{"formula": "chalcopyrite ZnSnN2", "case": "under 2.5 GPa", "xc": "HSE06 hybrid DFT", "volume per atom [Å³/atom]": 13.3}
{"formula": "Cu2SnSiAs4", "sg": "I-42m", "xc": "DFT-LDA", "volume per atom [Å³/atom]": 21.3}
{"formula": "SrPb2Bi", "sg": "P4/mmm", "case": "-1.6% biaxial strain in the (110) plane", "xc": "OFR2", "volume per atom [Å³/atom]": 30.2}
{"formula": "Cd1 Se4 Zn3", "sg": "R3m", "xc": "r2SCAN meta-GGA", "volume per atom [Å³/atom]": 24.2}
{"formula": "AlB3N3Sb", "sg": "R3m", "xc": "MACE-MPA-0 (machine-learned potential)", "volume per atom [Å³/atom]": 10.1}
{"formula": "Ta3Mo", "sg": "Fm-3m", "xc": "AM05+SOC", "volume per atom [Å³/atom]": 16.9}
{"formula": "Ge1 O1", "sg": "P4/nmm", "xc": "rVV10", "remark": "doubtful", "volume per atom [Å³/atom]": 15.0}
{"formula": "C3 Ge1 Si4", "sg": "Pmm2", "case": "(001) biaxial strain, ε = +2%", "xc": "r2SCAN meta-GGA", "volume per atom [Å³/atom]": 12.6}